{"formula": "Pb2CGe", "sg": "R3m, No. 160", "xc": "SevenNet-l3i5 (machine-learned potential)", "C44 [GPa]": 7.90}
{"formula": "ordered Cd0.5Zn0.5Te", "sg": "P3m1, No. 156", "case": "(11-20) surface plane, 8.8 Å slab", "xc": "r2SCAN+D3(BJ)", "remark": "doubtful: it includes the strain energy of another functional's geometry", "γ_surf [J m⁻²]": 0.33}
{"formula": "NbMoB4", "sg": "P6/mmm, No. 191", "case": "Ta at the Nb position (TaNb), sublattice concentration 1/4", "xc": "rev-vdW-DF2", "remark": "doubtful: it includes the strain energy of another functional's geometry", "energy of substitution [eV]": 0.24}
{"formula": "Pb2SnO3", "sg": "P2_1/m, No. 11", "case": "2D form, 2-layer stack", "xc": "HSE06@PBE", "VBM depth below vacuum [eV]": 4.52}
{"formula": "HfZrTiGeO8", "sg": "P222, No. 16", "xc": "GGA-PBEsol", "remark": "doubtful: the cell and its end members may not have kept one structure", "energy relative to the composition-weighted average of HfZrTi2O8 and HfZrGe2O8 in their P422 forms [meV atom⁻¹]": -16.37}
{"formula": "In4GaNAs4", "sg": "Imm2, No. 44", "xc": "HSE", "remark": "doubtful: the step to a band edge, which was taken from another method's bands, may not hold here", "theoretical band gap Eg [eV]": 0.00}
{"formula": "Ta2Si", "sg": "I4/mcm, No. 140", "case": "(101) surface plane, 5.9 Å slab", "xc": "GGA-PBE", "vacuum work function [eV]": 3.91}
{"formula": "rhombohedral graphite (C)", "case": "2D form, 3-layer stack", "xc": "r²SCAN", "remark": "doubtful: it includes the strain energy of another functional's geometry", "energy of cleavage [J m⁻²]": 0.08}
{"formula": "TaMoN2", "sg": "P-3m1, No. 164", "xc": "GGA-PBEsol", "remark": "without LO-TO splitting", "highest phonon wavenumber at q = 0 (without LO–TO splitting) [1/cm]": 605}
{"formula": "B2 PdAl", "sg": "Pm-3m, No. 221", "case": "(110) surface plane, 10.9 Å slab", "xc": "GGA-PBEsol", "density of states within about 0.2 eV of the Fermi energy [states/eV per atom]": 0.359}
{"formula": "ThPd4Al8", "sg": "C2/m", "xc": "r²SCAN", "cell parameter a [Å]": 10.40, "b-axis lattice constant [Å]": 8.882, "unit-cell edge length c [Å]": 5.403}
{"formula": "ordered In0.5Al0.5Sb", "sg": "R3m, No. 160", "case": "(11-20) surface plane, 4.5 Å slab", "xc": "GGA-PBE", "electron affinity [eV]": 3.47}
{"formula": "CoTi", "case": "film, in (110) orientation,, ~8 Å thick, outermost Ti replaced by Zr", "xc": "PW91", "vacuum work function [eV]": 3.11}
{"formula": "famatinite-type Cu3AsSe4", "case": "Mn at the Cu position (MnCu) (site 1 of 2), sublattice concentration 1/12", "xc": "GGA-PBEsol", "cell parameter a [Å]": 5.549, "unit-cell edge length c [Å]": 11.05, "average nearest-neighbor distance at the 4-coordinate dopant site [Å]": 2.373, "volume change per atom [%]": 0.961}
{"formula": "Hf2ZrN2", "sg": "P2/m, No. 10", "xc": "PET-MAD-S 1.6 (machine-learned potential)", "ΔEf [eV atom⁻¹]": -1.57}
{"formula": "BaGa2H2", "sg": "P-3m1", "case": "C substituting for H, 1 in 12", "xc": "SevenNet-0 (machine-learned potential)", "energy of substitution [eV]": 3.53}